compound	system	method	remark	result
Ru_2 cluster on Si(100)-(2×1) with Cl on both dimer atoms, one apiece	putative ground state, reactive adsorption included	rev-vdW-DF2	the same calculation in r2SCAN+rVV10 missed its lab check; may include a change of the surface itself; an atom lies within the surface; it reacts with the surface, and a lower structure may well be missing	per-atom energy with the bulk metal as zero 1.62 eV; average energy per atom needed to remove all atoms of the cluster from the surface to vacuum as free atoms 5.54 eV
adsorbed Au cluster of size n = 6 on an isolated MoS2 monolayer with a 1/16 fraction of S vacancies in its top S plane	minimum-energy configuration found, non-reacted with the surface	DFT-PBEsol	the same calculation in r2SCAN+rVV10 missed its lab check	per-atom energy with the bulk metal as zero 0.99 eV; average energy per atom needed to remove all atoms of the cluster from the surface to vacuum as free atoms 2.75 eV
a 4-atom Pd cluster on TiN(111), with a full layer of NH in the places of the next N	lowest form found, unreacted with the surface	r2SCAN+rVV10	this method missed its lab check; this method wrongly makes the bulk metal magnetic; an idealized termination	per-atom energy with the bulk metal as zero 2.02 eV
Ru_4 cluster on α-cristobalite SiO2(101) (4.9 NH2/nm²)	minimum-energy configuration found, non-reacted with the surface	rev-vdW-DF2	the same calculation in r2SCAN+rVV10 missed its lab check; may include a change of the surface itself; the surface is metastable, as it has a lower form; the flat form isn't level	per-atom energy with the bulk metal as zero 3.38 eV; average energy per atom needed to remove all atoms of the cluster from the surface to vacuum as free atoms 3.78 eV; reaction energy for dissociation into adsorbed fragments of 2 and 2 atoms 3.19 eV
Fe_2 on clean monoclinic HfO2(-111)	minimum-energy configuration found, non-reacted with the surface	rev-vdW-DF2	the same calculation in r2SCAN+rVV10 missed its lab check	per-atom energy with the bulk metal as zero 2.44 eV; average energy per atom needed to remove all atoms of the cluster from the surface to vacuum as free atoms 2.60 eV
a 2-atom Ru cluster on bare InP(110)	lowest form found, including any reaction with the surface	r2SCAN+rVV10	this method missed its lab check; may include a change of the surface itself; an atom lies within the surface; it reacts with the surface, and a lower structure may well be missing	per-atom energy with the bulk metal as zero 1.48 eV; average energy per atom needed to remove all atoms of the cluster from the surface to vacuum as free atoms 5.19 eV